Computed values

AM05 gives Ba2AuAs in R-3m a bulk modulus of 26 GPa.
N12 gives PdAgZn₂ in Fm3̄m a bulk modulus of 124 GPa.
DFT (PBEsol) gives BaSrAu4 in P6/mmm a bulk modulus of 56 GPa.
DFT (PBEsol) predicts that Ti₆PdAs₂ in P6̄2m has a bulk modulus of 150 GPa.
WC predicts that MgHgTe₂ in P3m1 has a bulk modulus of 42 GPa.
DFT-LDA gives SrMgIn2 in Fm-3m a bulk modulus of 41 GPa.
PET-MAD-S 1.6 (machine-learned potential) gives HfTaNb4N6 in P-6m2 a bulk modulus of 247 GPa.
DFT (PBEsol) gives CsScSTe in R3m a bulk modulus of 41 GPa.